First-principles data

Ge diffusion along the coincidence interface of Ir(111) with O-terminated α-quartz SiO2(0001), matched at 13:4 surface cells, rotated by 13.9°, SiO2 strained by -0.4% and -0.4% by PBEsol (remark: the same calculation in r2SCAN missed its lab check; an idealized interface; metastable, as the host can rebuild around the defect) => Ge interstitial(cy) energy relative to the Ge ground-state configuration there 0.00 eV